Ge₂As₂O₅ (#164), in the unit cell of Ge₂V₂O₅
functional: rev-vdW-DF2
mean distance to the nearest neighbour: 2.102 Å
mean distance from the As site to its 6 nearest neighbours: 2.016 Å

TaInPBr, 2D slab, in the unit cell of TaInPI
functional: PBE
mean distance to the nearest neighbour: 2.595 Å
height between the outermost atoms: 5.921 Å
mean distance from the Br site to its 3 nearest neighbours: 2.732 Å

Hf₂TiNb₃N₆ (#156), +3% strain along the [11-20] axis, no transverse cell relaxation
functional: LDA
mean distance to the nearest neighbour: 2.171 Å
shortest distance from Nb to its first shell of neighbours: 2.183 Å
longest distance from Nb to its first shell of neighbours: 2.253 Å

Sn₃SSe₅ (#156), in the unit cell of Pt₃SSe₅
functional: rev-vdW-DF2
mean distance to the nearest neighbour: 2.641 Å
mean distance from the Sn site to its 6 nearest neighbours: 2.647 Å

hexagonal copper monoselenide, +3% biaxial strain parallel to (0001), zero out-of-plane strain
functional: PBE
mean distance to the nearest neighbour: 2.442 Å
shortest distance from Se to its first shell of neighbours: 2.398 Å
longest distance from Se to its first shell of neighbours: 2.516 Å

ScInAl₂O₆ (#146), +2% biaxial strain parallel to (10-10), zero out-of-plane strain
functional: PBEsol
mean distance to the nearest neighbour: 1.944 Å
shortest distance from O to its first shell of neighbours: 1.897 Å
longest distance from O to its first shell of neighbours: 2.300 Å

KInTe2 (I4/mcm), +4.5% biaxial strain in the (110) plane, other dimensions held
functional: PBE
mean distance to the nearest neighbour: 3.124 Å
shortest distance from K to its first shell of neighbours: 3.844 Å
longest distance from K to its first shell of neighbours: 3.925 Å

NaZnHBr2 (Pmmm), on the lattice of NaZnHCl2
functional: PBEsol
mean distance to the nearest neighbour: 2.297 Å
mean distance from the Br site to its 2 nearest neighbours: 2.570 Å

boron nitride (#187), +4.5% biaxial strain parallel to (0001), zero out-of-plane strain
functional: r2SCAN+rVV10
mean distance to the nearest neighbour: 1.510 Å
shortest distance from N to its first shell of neighbours: 1.510 Å
longest distance from N to its first shell of neighbours: 1.510 Å

Hf4SSe7 (Cm), +2.4% biaxial strain in the (100) plane, other dimensions held
functional: PBE+D3(BJ)
mean distance to the nearest neighbour: 2.655 Å
shortest distance from Se to its first shell of neighbours: 2.683 Å
longest distance from Se to its first shell of neighbours: 2.703 Å

aluminum nitride, 2D slab
functional: r2SCAN
mean distance to the nearest neighbour: 1.792 Å
height between the outermost atoms: 0.000 Å
lattice constant a: 3.104 Å
mean distance from the Al site to its 3 nearest neighbours: 1.792 Å

Ni4GeSi3 (Pm), +1.5% uniaxial strain along [100], other dimensions held
functional: PBE
mean distance to the nearest neighbour: 2.315 Å
shortest distance from Ge to its first shell of neighbours: 2.366 Å
longest distance from Ge to its first shell of neighbours: 2.768 Å